Simulation summary

According to r2SCAN meta-GGA, TiZrWN3 (P-6) has a formation energy per atom of -1.24 eV atom⁻¹. At the DFT-LDA level, Zn2Cd2SnTe5 (R3m) shows a formation energy per atom of -0.26 eV atom⁻¹. At the GGA-PBEsol level, Ba3MgAg2 (P4/mmm) shows a formation energy per atom of -0.15 eV atom⁻¹. At the PET-OMat-S (machine-learned potential) level, AgCuB2Se4 (P-1) shows a formation energy per atom of -0.07 eV atom⁻¹. According to WC, NbCu2Ag (P4/mmm) has a formation energy per atom of 0.12 eV atom⁻¹. At the DFT-LDA level, GaSc2N3 (Pmmm) shows a formation energy per atom of -1.61 eV atom⁻¹. At the DFT-LDA level, In3Si2Bi2 (C2/m) shows a formation energy per atom of 0.19 eV atom⁻¹. According to r2SCAN meta-GGA, CoCs2S2F (P-3m1) has a formation energy per atom of -1.37 eV atom⁻¹. At the r2SCAN meta-GGA level, PdPtRuNb (Pmmm) shows a formation energy per atom of -0.45 eV atom⁻¹. At the r2SCAN meta-GGA level, TlGaS2 (I4/mcm) shows a formation energy per atom of -0.71 eV atom⁻¹. According to MS1, HfS (hafnium monosulfide) (I4_1md) has a formation energy per atom of -1.49 eV atom⁻¹. According to HSE06 hybrid DFT, Al5PAs4 (R3m) has a formation energy per atom of -0.64 eV atom⁻¹.